Q: What does BEEF-vdW on rescaled rev-vdW-DF2 geometries give for a single As_Si defect in the first atomic layer of Ni/Si-terminated NiSi(010) (axes chosen so that b < a < c) (remark: the same calculation in rev-vdW-DF2 missed its lab check on pure metals)?
A: The substitutional incorporation energy (As source: gaseous AsH$_3$ minus 3/2 H$_2$, Si sink: crystalline Si) is -1.21 eV and the energy of the impurity at this site relative to the same kind of site 5.0 Å deep (negative means more stable here) is -1.23 eV.

Q: What does DFT (r2SCAN) give for the As-C pair (As$_{Ge}$–C$_{Ge}$) in diamond-cubic germanium [Fd$\bar{3}$m] (at the measured lattice, charge -1, atom: As with 3 Ge at 2.46 to 2.47 Å and 1 C at 3.04 Å, part of the defect)?
A: The ground-state q$_{Bader}$(As) is -0.28 e.

Task: estimate the HSE06 on r2SCAN geometries result for an O atom (bonded to 2 In and 1 Ga; 3.15 Å from the defect) at an O vacancy holding one H (charge -1; as H on metal; the missing O was bonded to 3 In; nearest metals In at 2.0 Å, In at 2.2 Å, In at 2.3 Å, Ga at 3.2 Å and Zn at 3.6 Å) in amorphous InGaZnO4 of low density (4.75 g/cm³) (remark: such values missed their lab check; a learned potential made the glass; it may ionize in a larger cell; metals trap two of the electrons, and in HSE06 such forms are almost never as stable as charge +1; the sign means little, as η is near 1).
Answer: electric quadrupole coupling constant C_Q of the O-17 nucleus -4.04 MHz

Task: estimate the optB88-vdW//rev-vdW-DF2 result for Al(C$_2$H$_5$)$_2$(a) → Al(C$_2$H$_5$)(a) + C$_2$H$_5$(a) at the Al-terminated RuAl(100) surface (remark: the same calculation in rev-vdW-DF2 missed its lab check).
Answer: transition-state energy relative to the adsorbed reactant 0.45 eV

Task: estimate the r2SCAN+rVV10 result for an unsupported 8-cation-layer ZrO$_2$ (011) slab cleaved from the monoclinic P21/c phase (HF uptake: 3 per 38 Å² per face) (remark: not checked against measurements).
Answer: ⟨d$_{bond}$⟩ in cation layer 1 from the surface (both faces averaged) 2.112 Å, ⟨d$_{bond}$⟩ in cation layer 2 from the surface (both faces averaged) 2.127 Å, ⟨d$_{bond}$⟩ in cation layer 3 from the surface (both faces averaged) 2.139 Å and ⟨d$_{bond}$⟩ in cation layer 4 from the surface (both faces averaged) 2.136 Å

Task: estimate the optB88-vdW//r2SCAN+rVV10 result for the reaction [C5H7O2]* + Ru(EtCp)(NC4H4) → EtCp* + [C5H7O2]Ru(NC4H4) (Ru(EtCp)(NC4H4) = (ethylcyclopentadienyl)(pyrrolyl)ruthenium) at a full inhibitor layer of acetylacetone (enol) (bound by Hacac + NH2* → C5H7O2* + NH3; 3.4 per nm²) on a-Si$_3$N$_4$ slab terminated by NH$_2$ (4.3 nm⁻²) and NH (4.3 nm⁻²) (simulation cell cross-section 1.16 nm²) (remark: not checked against measurements; from a constrained structure, not a true saddle; its edge-sharing tetrahedra may be unusually reactive; one patch of a glass that a learned potential made; the slab has a lower form).
Answer: apparent barrier (transition state vs. separated reactants) 6.31 eV and transition-state energy relative to the adsorbed state 7.21 eV

Q: What does r2SCAN+rVV10 give for the reaction NMe3 → C3H8N* + H* (by C-H scission, with the H going to the surface's N; NMe3 = trimethylamine) on clean TiN (100) facet (simulation cell cross-section 1.16 nm²) (remark: not checked against measurements)?
A: The reaction energy from the separated reactants to the adsorbed products is 0.30 eV.

Task: estimate the r2SCAN on HSE06 geometries result for a Mg dopant on a Sn site (Mg$_{Sn}$) in rutile tin dioxide [P4$_2$/mnm] (charge -1, spin 1/2, about Cs symmetry, nucleus: O with 2 Sn at 2.14 to 2.17 Å and 1 Mg at 2.20 Å, with the most spin).
Answer: electric quadrupole interaction constant eQV_zz/h of O-17 -10.3 MHz and Voronoi atomic spin population ρ 0.729 electrons

Q: What does LAK with a full core hole on r2SCAN geometries give for an O atom (neighbours In at 2.10 Å (which has 5 O), In at 2.12 Å (5 O), In at 2.12 Å (5 O), In at 2.52 Å (6 O); 2.74 Å from the defect) at an O vacancy (charge +2; the missing O was bonded to 3 In and 1 Zn; nearest metals In at 2.3 Å, In at 2.4 Å, In at 2.4 Å, Zn at 2.7 Å and Ga at 3.6 Å) in non-crystalline In–Ga–Zn oxide with [In]:[Ga]:[Zn] = 4:1:1 (spectrum broadened by 1 eV, photon energies calibrated using the experimental ZnO peak) (remark: such values missed their lab check; a learned potential made the glass; includes a lasting rearrangement of the glass)?
A: The photon energy at which the O K-edge absorption cross section first reaches 0.25 Mb is 531.00 eV, the O K-edge XAS centroid (528–548 eV) is 538.25 eV, the O K-edge XAS peak position (1st of 3 peaks) is 533.2 eV, the photon energy of O K-edge absorption peak 2 of 3 is 538.8 eV and the E$_{peak}$ (O K-edge absorption, peak 3 of 3) is 542.4 eV.

Task: estimate the PBE0-D3(BJ)//ωB97X-D3(BJ) result for the gas-phase dissociative ionization e⁻ + TMCTS → C3H13O4Si4⁺ (SMILES C[SiH]1O[SiH]O[SiH](C)O[SiH](C)O1) (rearranged) + CH3 + 2 e⁻ (parent molecule: 2,4,6,8-tetramethylcyclotetrasiloxane) (remark: not checked against measurements).
Answer: 0 K thermochemical limit for the reaction 9.47 eV

Q: What does DFT (PBEsol) give for randomly placed Si atoms on Mo sites in Mo3Si [Pm-3n] (3.1 per 100 lattice sites, or 4% of the Mo sites)?
A: The smallest nearest-neighbour separation between silicon atoms is 2.52 Å, the closest Si···Mo contact is 2.35 Å and the smallest nearest-neighbour separation between molybdenum atoms is 2.40 Å.

Task: estimate the optB88-vdW//rev-vdW-DF2 result for Cl adsorbed on the Co/Si-terminated (100) surface of CoSi with 10.2 preadsorbed O atoms per nm² (cell cross-section 1.17 nm^2) (remark: the same calculation in rev-vdW-DF2 missed its lab check on clean surfaces; the surface itself rearranges; the layer rearranges into a lower form than its reference; the layer has a lower arrangement that the search missed; may include a further rebuilding of the surface).
Answer: adsorption energy, with more negative values meaning stronger binding -3.79 eV and change in adsorption energy relative to the clean surface (positive = weaker binding) -0.38 eV